Compound	Space group	System	Method	Remark	Electron effective mass [m₀]
HgNa₂Te	Fm3̄m	-	r²SCAN	-	0.23
rocksalt BrNa	Fm3̄m	+2% uniaxial strain along [110], other dimensions held	LDA	-	0.29
F₄GaTl	P4/mmm	-	PBEsol	-	0.58
BaF₆Re	R3̄	-	r²SCAN	doubtful	3.84
AlB3P3As	Pm	-	HLE17	-	0.39
Cs₄I₂O	I4/mmm	-	r²SCAN	-	0.37
ordered Cs₀.₅K₁.₅AuSb	Pm	-	r²SCAN	-	0.37
KLu₂NbO₆	R3	-	HSE06	doubtful	3.53
LaO₃Sb	R3m	-	PBEsol	-	0.79
Ag₂GeIn₂O₆	C2/m	-	r²SCAN	-	0.39
ordered Cd₀.₅Hg₀.₅C₂N₂Se₁.₅S₀.₅	P1	-	r²SCAN	-	1.23
Zn4S2SeTe	Pm	-	PBEsol	-	0.13
Al₂B₃P₄Sb	R3m	-	PBEsol	-	0.40
CdO₆SeZr	P312	-	HLE16	-	0.56
NaGaIn2F6	R-3m	-	HSE06	-	0.47
CdHgMgS₃	Cm	-	LDA	-	0.12
BrI₃Rb₂Sn	Immm	-	r2SCAN+D3(BJ)-ATM	-	0.13
KSbSe₂	C2/c	-	PBEsol	-	0.39
KNaSe	R3̄m	-	LDA	-	0.24
ordered Ga₀.₅Al₀.₅P₀.₅Sb₀.₅	P222₁	-	r²SCAN	-	0.16
CuLiS₄Sc₂	I4̄2m	-	mBJ	-	1.49
Cs₃F₄Tl	R3m	-	PBEsol+D3(BJ)	-	0.61
LiCa2BiO	P4/mmm	-	r²SCAN	-	0.16
CaMoO₆Pb₂	C2/m	-	r²SCAN	-	0.85